First-principles data

| Formula | Symmetry | Case | Theory | Remark | Result | expt. |
|---|---|---|---|---|---|---|
| MoO2Se | P4/mmm, tetragonal | - | SCAN | doubtful: it includes the strain energy of another functional's geometry | E_form -1.34 eV atom⁻¹ | - |
| perovskite-type NbRbO3 | Amm2, orthorhombic | -4.5% biaxial strain in the (001) plane | HSE06 | - | theoretical bandgap 3.62 eV | - |
| Sb2Se2Te | - | sheet, +1.5% uniaxial strain in its plane, at right angles to a shortest lattice vector | r2SCAN | - | mean nearest-neighbour distance 2.877 Å; separation of the outermost nuclei along the surface normal 7.099 Å; minimum distance from Sb to its nearest neighbors 2.807 Å; distance from antimony to the furthest atom in its first coordination sphere 3.164 Å; transverse in-plane strain ε_trans -0.466 % | - |
| rock-salt CsBr | Fm-3m | at 3 GPa | SCAN | - | theoretical smallest valence-to-conduction band gap at the same k-point 5.214 eV | CsBr (Pm-3m) at ambient pressure: band gap = 7.3 eV |
| TiSi3C4 | P-4m2, tetragonal | -1.2% uniaxial strain along [001] | optB86b-vdW | - | theoretical smallest valence-to-conduction band gap at the same k-point 1.387 eV | - |
| Nb3WS7Se | P3m1, trigonal | +0.5% biaxial strain in the (0001) plane | PBE+D3(BJ) | - | strain perpendicular to the (0001) plane -0.156 % | - |
| ordered Hf0.6Zr0.4N | R-3m, rhombohedral | - | MACE-MPA-0 (machine-learned potential) | - | lowest optical phonon frequency at Γ (imaginary shown as negative) 70.64 cm^-1 | - |
| PbGeBr6 | P312, trigonal | - | r²SCAN+D3(BJ) | - | effective mass of electrons 0.92 m_e | - |